DFT results

| formula | space group | system | method | remark | net moment [μB/atom] |
|---|---|---|---|---|---|
| PbO-type FeTe | - | two-dimensional (2D) nanosheet, 3 layers | LDA | - | 1.05 |
| TaNb2Co3Ge2Si | Amm2 | - | revPBE | - | 0.15 |
| LaMnAs | - | (100)-oriented film, about 8 Å thick (on the ordered crystal's own axes) | PBE+U | - | 0.54 |
| Nb₄CrN₅ | I4/mmm | (001) facet, 11.0 Å film | vdW-DF-cx | not the ground state | 0.30 |